Simulation summary

According to GGA-PBEsol, K4Bi3SbS4Se4 [Cm] (remark: doubtful) has a direction-averaged hole mass m_h (harmonic mean) of 1.532 m_e. According to rVV10, a sheet of CdI2 [R-3m] (2 layers) has a direction-averaged hole mass m_h (harmonic mean) of 0.635 m_e. At the r2SCAN meta-GGA level, InAl2As3 (indium aluminum arsenide) [#31] shows a direction-averaged hole mass m_h (harmonic mean) of 0.362 m_e. At the r2SCAN meta-GGA level, GaB4As2P2Sb [#1] shows a direction-averaged hole mass m_h (harmonic mean) of 0.244 m_e and an energy relative to the composition-weighted average of GaB4P4Sb and GaB4As4Sb in their I-4 forms of 2.811 meV atom⁻¹. According to r2SCAN+rVV10, ordered BaCd0.5Zn0.5OS [#156] (remark: doubtful) has a direction-averaged hole mass m_h (harmonic mean) of 0.729 m_e. According to TASK, ordered Rb0.5K0.5Na0.5Li0.5Te [#25] (remark: doubtful) has a direction-averaged hole mass m_h (harmonic mean) of 1.226 m_e. According to DFT-LDA, a sheet of H3CdSI3 [#1] (layer number N = 1) has a direction-averaged hole mass m_h (harmonic mean) of 1.243 m_e. According to optPBE-vdW, Ca2MnBr6 (calcium manganese bromide) [#12] (remark: doubtful) has a direction-averaged hole mass m_h (harmonic mean) of 1.895 m_e.